First-principles data

| formula | symmetry | system | theory | remark | result |
|---|---|---|---|---|---|
| Cd3Se2Te | P3m1, #156 | +3% isotropic strain within the (0001) plane | DFT-PBEsol | - | lowest optical phonon at the zone centre (negative if imaginary) 19.87 cm⁻¹ |
| Ca2PtNi3 | R-3m, #166 | - | PET-OMat-S (machine-learned potential) | without LO-TO splitting | highest zone-center phonon frequency 235 cm⁻¹ |
| Ca2MgSe3 | P-3m1 | - | SCAN+rVV10 | - | formation energy -1.99 eV per atom |
| CdGa4P4Se | R3m, #160 | +0.5% [0001] uniaxial strain | DFT (r2SCAN) | - | volume 21.7 Å³ per atom |
| AgCu2SiS4 | I-42m, #121 | - | DFT (r2SCAN) | - | volume 18.7 Å³ per atom |
| NaPSe2 | R-3m, #166 | - | DFT-PBEsol | - | bulk modulus 48 GPa |
| ZrS2 | P63mc, #186 | - | PET-OMat-S+D3(BJ) (machine-learned potential) | - | volume 22.1 Å³ per atom |
| Al2B4N5As | R3, #146 | - | DFT-PBEsol | - | calculated smallest direct gap 3.277 eV |